DFT results

formula; case; functional; remark; EA [eV]
Bi2SeTe2; ultrathin sheet, parallel-stacked bilayer, Te on top of Se; r2SCAN+D3(BJ); doubtful; 5.21
VPO3; sheet; hybrid DFT (HSE06); doubtful: a missing or small moment may come from starting with too little spin, or none; 4.98
ordered In0.5Ga0.5S; ultrathin sheet, bilayer, one layer rotated by 180°, S at the hollow site; SCAN; doubtful; 4.15
ZrSSe; ultrathin sheet, 2L, θ = 180°, S atop Zr; HSEsol; doubtful; 5.21